Computed values

compound, system, functional, remark, BE(Mg 2p3/2) relative to E_vac of the surface prior to adsorption (single-line experimental calibration) [eV]
"bare, unpassivated (100) MgO", "surface Mg atom (bonded to 5 O, and to O of the adsorbate; level with the adsorbate-free surface's top heavy atom; one of 3 alike) beside intact adsorbed Mo(CO)6, at a coverage of 0.71/nm²", HSE06 ΔSCF on r2SCAN+rVV10 geometries, "its lab check passed, but had no case like this; its calibration, in a metal, may not carry over; a bond of the surface opens", 53.85